MgHg4Zn2Te7 (Imm2) was studied in SG4, where its formation energy per atom equals -0.3 eV per atom.